Simulation summary

| Crystal | Symmetry | Case | Functional | Remark | Result |
|---|---|---|---|---|---|
| unbroken Al-O bond near the interface between amorphous Al2O3 and a single WSe2 layer | - | 1.8 Å into the amorphous Al2O3 from interface 1, total charge 0, reaction: among the atoms of Al-O + HF, a step that breaks Al-O and O-H and forms Al-F and O-H | HISS + transition-state theory with a kT/h prefactor | one path at one site in one model; a more direct path may be much lower; an end point may not be fully relaxed; may include a change elsewhere in the stack; not checked against measurements | decadic logarithm of the forward rate constant in 1/s, corrected for zero-point energy, at 125 °C 2.9; decadic logarithm of the forward rate constant in 1/s, corrected for zero-point energy, at 400 °C 7.2 |
| amorphous In-Ga-Zn oxide (In:Ga:Zn = 1:4:1) | - | Ga atom (bonded to 4 O at 1.83 to 1.89 Å) (the higher in coupling of 2 such), defect-free, quenched sample 4 | HSE06 on r²SCAN geometries | such values missed their lab check; a learned potential made the glass | quadrupole interaction constant C_Q of the ⁷¹Ga nucleus 16.3 MHz |
| dissociation of adsorbed Ir(chd) into adsorbed Ir and adsorbed chd on Ir(100) | - | chd: 1,3-cyclohexadiene | rev-vdW-DF2 | the barrier may be too low, as DFT didn't follow the whole path; the saddle is mainly another motion than the bond's breaking | length of the breaking Ir-C bond in the transition state 3.75 Å; imaginary frequency of the transition state (magnitude, rigid slab) 68 cm^-1; total net Bader charge of the adsorbed species in the TS geometry -0.12 e; ZPE difference between transition state and initial state -0.14 eV |
| bare 4H-SiC(11-20) | - | C atom (bonded to H, N and C, and to C of the surface; one of 2 alike) of intact adsorbed pyridine, coverage 0.93 per nm² | HSE06 ΔSCF on r²SCAN+rVV10 geometries | not checked against measurements | C 1s CLBE shift referenced to the C bonded to H, N and C in the free pyridine molecule -0.33 eV |
| (100) crystal plane of beta-phase ZrF4, as a surface | - | ligand transfer F* + SiFCl3 → Cl* + SiF2Cl2, which hands Cl to a top Zr atom (originally bonded to 6 F), lateral cell area of 1.54 nm² | ωB97M-V//r²SCAN+rVV10 | r2SCAN+rVV10 missed its lab check on barriers | barrier height measured from the adsorbed state 0.93 eV; saddle-point energy relative to the separated reactants 0.19 eV; reverse activation energy from the adsorbed products 0.83 eV; overall activation energy with desorption included, taken as the largest climb from any state to a later one 0.93 eV |
| amorphous In-Zn-O with In:Zn = 2:1 | - | O atom (bonded to 2 In and 2 Zn; 3.14 Å from the defect) at an O vacancy with one H 3.3 Å away (charge -1; as H on metal; the missing O was bonded to 3 In and 1 Zn; the metals nearest to the vacant site are In at 1.8 Å, In at 1.9 Å, In at 2.0 Å, In at 3.4 Å and In at 3.5 Å) | LAK on r²SCAN geometries | such values missed their lab check; a learned potential made the glass; metals trap two of the electrons, and in HSE06 such forms are almost never as stable as charge +1; the sign means little, as η is near 1 | ¹⁷O quadrupole coupling C_Q (eQV_zz/h) 2.11 MHz |
| bare tetragonal SrTiO3(001), TiO2-ended | - | ordered monolayer of the thiol C8H18S (R-SH → RS* + H*, R = octyl, H* on a surface anion), 3.3 molecules per square nanometre, with 1 in the computational cell | rev-vdW-DF2 | this kind of calculation missed its lab check; such changes were mostly too negative | ΔΦ (vacuum level shift, no band bending) 0.29 eV |
| In_i in amorphous TiB2 | - | relaxed from the largest voids, site-averaged | DFT (r2SCAN) | this method missed its lab check; a learned potential made the glass; some hops end in hardly any well; the glass settled further at some sites; single hops understate the barrier to diffusion | Em of the easiest single hop 3.15 eV |
| Al(CH3)3Cl(a) → Al(CH3)2Cl(a) + CH3(a) on the rhodium (100) surface | - | - | RPBE//rev-vdW-DF2 | this method puts whole depositions too far uphill | reaction energy at infinite separation of the adsorbed species -0.83 eV |
| Al vacancy near the heterointerface of Al0.25Ga0.75N grown pseudomorphically on GaN(0001) | - | 1.0 Å into Al0.25Ga0.75N from interface 2, the N-polarity (000-1) surface of GaN adjoining Al0.25Ga0.75N, 4 N first neighbours | HISS | one site in one model; the same calculation in HSE06 missed its lab check | U_eff (q = -1) 0.60 eV; U_eff (q = -2) 0.43 eV |
| interstitial H near the interface of Al2O3 on Al0.25Ga0.75N(0001) | - | 2.4 Å into the Al0.25Ga0.75N from interface 2, the N face, (000-1), of Al0.25Ga0.75N against Al2O3, bonded to 1 N at charge +1, bonded to 2 Al + 1 Ga at charge -1 | hybrid DFT (HSE06) | one site in one model; this method missed its lab check | Fermi-contact term A_iso for H-1, atom of highest spin density, q = 0 1154.2 MHz |
| molybdenite (MoS2) | P6_3/mmc | carbon–tungsten defect pair (C_S–W_Mo), 2H phase, at the experimental lattice parameters, q = 0 | DFT (r2SCAN) | such values missed their lab check, which had only other elements | S 2p binding energy shift relative to defect-free bulk in the initial-state approximation (single atom 3.5 Å from the defect centre) -0.04 eV; initial-state S 2p BE shift vs. the perfect crystal (avg. of 2 atoms, 3.9 Å from defect center) -0.06 eV; initial-state Mo 3d BE shift vs. the perfect crystal (avg. of 2 atoms, 4.0 Å from defect center) 0.00 eV; S 2p binding energy shift relative to defect-free bulk in the initial-state approximation (single atom 4.1 Å from the defect centre) -0.04 eV; initial-state S 2p BE shift vs. the perfect crystal (avg. of 2 atoms, 4.5 Å from defect center) -0.07 eV |
| beta-Ga2O3 | C2/m | Li on Ga's site next to a vacancy of O, on the Ga site with 6 O neighbours at a mean 2.00 Å and the O site with 3 Ga neighbours at a mean 1.87 Å, net spin 1 μB at charge -1 and 0 μB at charge -2, in a metastable form at charge -1 | HISS + one-dimensional multiphonon theory with HSE06 coupling | one charge is never the lowest (negative U); such values missed their lab check badly, and real capture can be far faster | direct multiphonon electron capture cross-section at room temperature, charge state -1 1.4e-15 cm² |
| α-quartz SiO2 | - | hafnium–sodium defect pair (Hf_Si–Na_i), charge +1, atom: O with 1 Si at 1.62 Å, 1 Hf at 1.96 Å and 1 Na at 2.48 Å, 2.0 Å from the defect | r²SCAN ΔSCF | such values missed their lab check | O 1s XPS chemical shift relative to the defect-free host 0.16 eV; initial-state O 1s binding-energy shift with respect to the pristine crystal 0.74 eV; final-state relaxation contribution to the O 1s BE shift from the perfect-lattice value -0.58 eV |
| bare Al(111) | - | band of the rock of CH3 bonded to Si (the lower in wavenumber of 2 such; 3 modes per cell) at the reacting site after the step SiMe3* → SiMe2* + Me* (earlier: SiMe3(NMe2) dissociates at its bond to NMe2), 1.1 nm² cell | DFT (PBEsol) | such values missed their lab check in r2SCAN+rVV10; the product may have lower forms | mean harmonic wavenumber weighted by IR intensity 719 cm^-1 |
| cubic Sc2O3 | - | platinum at an interstitial site, at the global minimum of its migration energy profile | hybrid DFT (HSE06) | a rival form or path lies close; not checked against measurements | relaxation volume in charge state +2 with the Fermi level at the valence band maximum 14.5 Å³; relaxation volume in charge state +2 with the Fermi level at the conduction band minimum 17.1 Å³ |
| OH/H-terminated Si0.5Ge0.5(100) (OH on Si and H on Ge of each dimer, alternating sides along the row) | - | F atom (in F6Mo; bonded to Mo, and to Si of the surface) of reacted MoF6 (split into F5Mo (on Ge) and F (on Si)), adsorbate coverage of 0.82 per nm² | r²SCAN ΔSCF on r²SCAN+rVV10 geometries | not checked against measurements; one random arrangement of the alloy; other products may be lower | F 1s binding energy shift relative to F bonded to Mo in gas-phase MoF6 -2.58 eV; initial-state term of ΔEB(F 1s) relative to F attached to Mo in MoF6 gas -1.07 eV; electronic relaxation part of the fluorine 1s XPS shift, referenced to F attached to Mo in MoF6 vapour -1.51 eV |
| wurtzite BeO | - | platinum replacing beryllium | r²SCAN with HSE06 band edges | - | ZPL (e⁻ capture at q = 0) 4.79 eV; structural relaxation energy after a defect of charge 0 captures an electron 1.05 eV; mean phonon energy Eph for capture of an electron by the 0 charge state 106 meV; lower limit of the Huang-Rhys parameter for electron capture at q = 0 9.9; classical ΔEb for nonradiative electron capture at charge 0 3.36 eV; free-to-bound emission linewidth at room temperature (electron capture in charge state 0) 0.80 eV |
| Ge(111), with one H on each top Ge atom | - | band of the Ge-H stretch of GeH bonded to three Ge (5 modes per cell) at the reacting site before the step Ge-H* + SiMe3(NMe2) → Ge-SiMe3* + HNMe2, 1.2 nm² cell | rev-vdW-DF2 | - | mean harmonic wavenumber weighted by IR intensity 1958 cm^-1 |
| gaseous RuO2(OH) | - | name: hydroxodioxoruthenium | G0W0@ωB97X-D3(BJ)//ωB97X-D3(BJ) | not checked against measurements | EB of occupied level 1 (numbered from the HOMO, degenerate levels grouped) 10.2 eV; EB of occupied level 2 (numbered from the HOMO, degenerate levels grouped) 10.3 eV; EB of occupied level 3 (numbered from the HOMO, degenerate levels grouped) 10.4 eV; EB of occupied level 4 (numbered from the HOMO, degenerate levels grouped) 12.2 eV; EB of occupied level 5 (numbered from the HOMO, degenerate levels grouped) 12.5 eV; EB of occupied level 6 (numbered from the HOMO, degenerate levels grouped) 12.8 eV |
| F_O in amorphous In-Ga-Zn-O (In:Ga:Zn = 2:1:2) | - | average over sites | DFT (r2SCAN) | a learned potential made the glass; not checked against measurements; some of the neutral vacancies are shallow in r2SCAN, and may ionise in a larger cell | Fermi level, counted upwards from the conduction band minimum, at which the ion takes two electrons and parts into a neutral O vacancy and a distant ion (charge +1) 0.91 eV |
| bare Si(100), with buckled dimers (p(2×2)) | - | C atom (bonded to H and 2 C) of intact adsorbed Pt(MeCp)Me3, coverage 0.85 per nm² | r²SCAN ΔSCF on r²SCAN+rVV10 geometries | its lab check passed, but had no case like this; partly dissociated, with a bond stretched by over 18%; at best metastable, as a reacted form is lower | C 1s core-level binding energy (CLBE, from the surface's pre-adsorption vacuum level, aligned to one measured peak) 288.98 eV |
| diffusion of Ta along the Σ3 (111) symmetric tilt grain boundary with a [1-10] tilt axis in bcc Mo | - | - | RPBE | the same calculation in r2SCAN missed its lab check | Em(Ta_Mo–V_Mo) along [1-10] 1.31 eV; Em(Ta_Mo–V_Mo) along [11-2] 1.31 eV; Ta interstitial(cy) migration barrier along [1-10] 2.03 eV; Ta interstitial(cy) migration barrier along [11-2] 2.03 eV |
| reaction Ru(C2H5)Cp(CO)2* → Ru(CH3CH)Cp(CO)2* + H* on Ru(0001) precovered with 10.1 O per nm² | - | simulation cell of 1.59 nm² in the surface plane | harmonic transition-state theory on optB88-vdW//rev-vdW-DF2 | the same calculation in rev-vdW-DF2 missed its lab check on clean surfaces' barriers; the barrier may be too high, as the path starts above the reactants' lowest state; may be too fast, as any rise to the separated fragments isn't counted | log10 of the forward rate coefficient in s⁻¹ at 200 °C -0.9; log10 of the forward rate coefficient in s⁻¹ at 300 °C 1.4 |